First-principles data

- CaO$_9$Si$_4$ (space group P321): DFT (r2SCAN) bulk elastic modulus 117 GPa
- K$_2$Se$_2$Ta (space group P6$_3$/mmc): r2SCAN+rVV10 bulk elastic modulus 36 GPa
- NbO$_8$TlV$_2$ (space group Pbcm): DFT (r2SCAN) bulk elastic modulus 16 GPa
- Cu$_2$HLu$_2$O$_3$SSe (space group R$\bar{3}$m): r2SCAN+D4 bulk elastic modulus 88 GPa
- PSiTa (space group P4/nmm): DFT (r2SCAN) bulk elastic modulus 185 GPa
- Hg$_2$O$_7$Sb$_2$ pyrochlore: DFT (r2SCAN) bulk elastic modulus 177 GPa
- CuLi$_5$O$_4$ (space group C2/m): DFT (r2SCAN) bulk elastic modulus 88 GPa
- As$_7$NaNi$_3$Zr$_6$ (space group P$\bar{6}$m2): DFT (r2SCAN) bulk elastic modulus 98 GPa
- InSi18As6 (space group P1): DFT (r2SCAN) bulk elastic modulus 76 GPa
- BaO$_6$PaTa (space group Pna2$_1$): DFT (r2SCAN) bulk elastic modulus 105 GPa
- Pb2Sc9N6S2 (space group P-3m1): DFT (PBEsol) bulk elastic modulus 122 GPa
- LaPd$_7$ (space group P6$_3$/mmc): DFT (r2SCAN) bulk elastic modulus 145 GPa
- N$_{31}$Ti$_{24}$ (space group Cmmm): DFT (r2SCAN) bulk elastic modulus 168 GPa
- Mn3In2Cl8 (space group R-3m): r2SCAN+rVV10 bulk elastic modulus 19 GPa
- Ti11Si6Te2 (space group Cmce): DFT (r2SCAN) bulk elastic modulus 131 GPa
- CGaLa$_3$ (space group Pnma): DFT (PBEsol) bulk elastic modulus 59 GPa